DFT results

compound & space group & system & theory & highest principal long-wave refractive index & energy of the single oscillator that stands for its dispersion [eV] \\
\hline
LiAlTi2O6 & R3 & - & r²SCAN with the gap of HSE06, with independent particles & 2.16 & 8.2 \\
Al2 La1 O6 Y1 & Pmn21 & gap: G0W0 & r²SCAN with the gap of G₀W₀@r²SCAN, with independent particles & 1.91 & 12.6 \\
B5 C2 & C2/c & - & r²SCAN+rVV10 with the gap of HSE06, with independent particles & 2.61 & 8.0 \\
Al1 C3 N1 Si3 & P3m1 & - & r²SCAN with the gap of HSE06, with independent particles & 2.41 & 8.5 \\
Al1 O6 Si1 Ta1 & P42nm & - & r²SCAN with the gap of HSE06, with independent particles & 2.03 & 10.0 \\
Ga3Al6Sb5As4 & Imm2 & - & r²SCAN+rVV10 with the gap of HSE06, with independent particles & 3.21 & 4.1 \\
B22P3S4 & R-3m & gap: G0W0 & r²SCAN with the gap of G₀W₀@r²SCAN, with independent particles & 2.52 & 8.2 \\
O5 Sn2 Sr1 & Cmcm & - & r²SCAN with the gap of HSE06, with independent particles & 1.91 & 10.0 \\
Cd1 S2 Zn1 & R3m & - & r²SCAN with the gap of HSE06, with independent particles & 2.32 & 6.4 \\
B4 Ba1 O7 & Pmn21 & - & r²SCAN with the gap of HSE06, with independent particles & 1.74 & 15.3 \\
Ag1 P2 S6 Y1 & P-31c & - & r²SCAN with the gap of HSE06, with independent particles & 2.52 & 6.3 \\
Ca1 Cd1 S1 Se1 & R3m & - & r²SCAN with the gap of HSE06, with independent particles & 2.48 & 6.2 \\
InAl4As5 & C2221 & - & r²SCAN+rVV10 with the gap of HSE06, with independent particles & 2.93 & 4.8 \\
Ba1 S2 & P63/mmc & - & r²SCAN with the gap of HSE06, with independent particles & 2.17 & 6.3 \\
Ba1 Mg1 O6 Th1 Ti1 & Pc & - & r²SCAN with the gap of HSE06, with independent particles & 2.11 & 8.9 \\
MoSe2 & R3m & - & r²SCAN with the gap of HSE06, with independent particles & 3.89 & 3.7 \\
N6 Zn1 & C2 & - & r²SCAN with the gap of HSE06, with independent particles & 2.10 & 7.5 \\
Ac2ScAlO6 & C2/m & - & r²SCAN with the gap of HSE06, with independent particles & 2.05 & 10.5 \\
Hf4 O16 Sn3 Ti1 & P1 & - & r²SCAN with the gap of HSE06, with independent particles & 2.06 & 9.6 \\
Al3 Ba2 La1 O15 Sr2 Ta2 & R-3m & - & r²SCAN with the gap of HSE06, with independent particles & 2.02 & 9.9 \\
cubic double perovskite Sr2AlTaO6 & - & - & r²SCAN with the gap of HSE06, with independent particles & 1.98 & 9.9 \\
As4 B30 P1 Si4 & P-1 & - & r²SCAN+rVV10 with the gap of HSE06, with independent particles & 2.80 & 6.6 \\
Ge1 Lu2 Mg3 O12 Ti2 & I41/acd & - & r²SCAN with the gap of HSE06, with independent particles & 1.92 & 10.2 \\
Li2 S3 Zn2 & R-3m & - & r²SCAN with the gap of HSE06, with independent particles & 2.51 & 6.4 \\